Compound; Case; Functional; Remark; Excess-oxygen formation energy at the initially stoichiometric interface (uncorrected, chemical potential set by O2 at 0 K) [eV per O added]
orthorhombic (Pca2_1) Hf0.5Zr0.5O2(001) ferroelectric capacitor with O-terminated RuO2(100) electrodes at zero bias; 8 cation planes thick, ordered alloy, rutile RuO2 strained to fit the film, abrupt single-domain model, polarization counted from cubic fluorite, with 1 O added for each outermost cation at its top interface, polarized toward the top interface; spin-polarized r2SCAN+rVV10 on geometries relaxed without spin; "not checked against measurements; an energy is sensitive to spin; the reference film became distorted at an interface; includes any change in the interface's reconstruction"; -0.03